Calculated properties

Compound, Space group, System, Functional, Remark, Result
SrSiO3, P-1, "Li on Sr's site, site 2i at 0.41 0.77 0.35", r²SCAN with HSE06 band edges, further charges may be stable, zero phonon line (electron capture at charge 0) 4.58 eV; relaxation energy (electron capture at charge 0) 1.30 eV; mean phonon energy (electron capture at charge 0) 71 meV; lower bound on the Huang Rhys factor (electron capture at charge 0) 18.4; classical barrier to nonradiative capture (electron capture at charge 0) 2.06 eV; emission peak if radiative (electron capture at charge 0) 3.28 eV
InNbF6 (indium niobium fluoride), #225, "(110) surface plane, terminated by 2 F over InNbF2, from the bulk band edges", DFT (r2SCAN), -, ionization potential 7.47 eV